DFT results

BaKAuF6 [C2] | r²SCAN | mean bond length between the K site and its 4 nearest neighbours: 2.684 Å
CuF6GaK2 [C2/m] | r²SCAN | mean bond length between the K site and its 4 nearest neighbours: 2.553 Å
AgBr3IK3 [Cm] | r²SCAN | mean bond length between the K site and its 4 nearest neighbours: 3.313 Å